Calculated properties

r2SCAN predicts that Al incorporated on the Zr sublattice complexed with Al incorporated on the Zr sublattice in monoclinic ZrO2 (defect charge of -2) (remark: such values missed their lab check) has an initial-state ΔBE(O 1s) vs. defect-free crystal (single atom at r = 3.0 Å from defect center) of -0.58 eV, an initial-state ΔBE(O 1s) vs. defect-free crystal (single atom at r = 3.4 Å from defect center) of -1.03 eV, an initial-state O 1s core-level binding-energy shift relative to the perfect crystal (single atom 3.8 Å from the defect center, lower value of the 2 inequivalent sites at that distance) of -0.65 eV, an initial-state ΔEB(O 1s) w.r.t. perfect crystal (avg. of 2 atoms at r = 3.8 Å from defect center, higher-valued of 2 site types at this r) of -0.49 eV and an initial-state ΔBE(O 1s) vs. defect-free crystal (single atom at r = 4.5 Å from defect center) of -0.83 eV.
r2SCAN gives Sr incorporated on the Hf sublattice complexed with Mg incorporated on the Hf sublattice in ordered Hf0.5Zr0.5O2 [Pc] (polar o-phase, (001) planes stacked Hf/Zr/Hf/Zr, q = 0) (remark: such values missed their lab check) an initial-state ΔBE(O 1s) vs. defect-free crystal (single atom at r = 1.6 Å from defect center) of 2.12 eV, an initial-state ΔBE(O 1s) vs. defect-free crystal (single atom at r = 2.3 Å from defect center) of -0.49 eV, an initial-state ΔBE(O 1s) vs. defect-free crystal (single atom at r = 2.4 Å from defect center) of -0.29 eV, an initial-state O 1s core-level binding-energy shift relative to the perfect crystal (single atom 2.6 Å from the defect center, lower value of the 2 inequivalent sites at that distance) of -0.46 eV, an initial-state chemical shift of the oxygen 1s binding energy, referenced to the perfect lattice, for the atom with the higher value of 2 distinct kinds lying 2.6 Å from the centre of the defect of -0.25 eV and an initial-state ΔBE(O 1s) vs. defect-free crystal (single atom at r = 2.7 Å from defect center) of 3.18 eV.
r2SCAN gives C on O's site next to Sc on Hf's site in monoclinic HfO2 [P21/c] (charge +3, on the O site with 3 Hf at 2.04 to 2.14 Å) (remark: such values missed their lab check) an initial-state ΔBE(O 1s) vs. defect-free crystal (single atom at r = 3.2 Å from defect center) of 0.54 eV, an initial-state ΔBE(O 1s) vs. defect-free crystal (single atom at r = 3.3 Å from defect center) of 0.69 eV, an initial-state ΔBE(O 1s) vs. defect-free crystal (single atom at r = 3.4 Å from defect center) of 0.61 eV, an initial-state O 1s core-level binding-energy shift relative to the perfect crystal (single atom 3.5 Å from the defect center, lower value of the 2 inequivalent sites at that distance) of 0.54 eV, an initial-state chemical shift of the oxygen 1s binding energy, referenced to the perfect lattice, for the atom with the higher value of 2 distinct kinds lying 3.5 Å from the centre of the defect of 0.75 eV and an initial-state ΔBE(O 1s) vs. defect-free crystal (single atom at r = 3.9 Å from defect center) of 0.91 eV.
r2SCAN gives an O vacancy complexed with Hf incorporated on the La sublattice in A-type La2O3 (net charge +3, at the O lattice position having 4 La atoms 2.37 to 2.45 Å away) (remark: such values missed their lab check) an initial-state O 1s core-level binding-energy shift relative to the perfect crystal, averaged over 2 atoms 1.8 Å from the defect center of 0.45 eV, an initial-state ΔBE(O 1s) vs. defect-free crystal (single atom at r = 1.9 Å from defect center) of 0.44 eV, an initial-state O 1s core-level binding-energy shift relative to the perfect crystal, averaged over 3 atoms 3.1 Å from the defect center of 0.53 eV and an initial-state O 1s core-level binding-energy shift relative to the perfect crystal, averaged over 3 atoms 3.9 Å from the defect center of 0.41 eV.